Simulation summary

* dangling bond on a Si atom bonded to three N, with S added, near the interface of SiO2 on Si3N4, 6.8 Å into the amorphous Si3N4 from interface 1: DFT (r2SCAN) (remark: one site in one model; a metastable level in HSE06; a lower structure may be missing; the passivant also bonds to other atoms; the same calculation in HSE06 missed its lab check) thermodynamic transition level ε(-2/-3) relative to the valence band maximum of amorphous Si3N4 2.03 eV
* nitrogen vacancy near the a-Al2O3/a-Si3N4 interface, 3.1 Å into the amorphous Si3N4 from interface 2, at a site bonded to 3 Si: hybrid DFT (HSE06) (remark: one site in one model; not converged with the cell's size; this method missed its lab check) thermodynamic transition level ε(+1/-1) relative to the valence band maximum of amorphous Si3N4 2.73 eV, E_c − E(+1/-1), amorphous Si3N4 1.72 eV, thermodynamic transition level ε(+1/-1) relative to the valence band maximum of amorphous Al2O3 4.86 eV, E_c − E(+1/-1), amorphous Al2O3 0.58 eV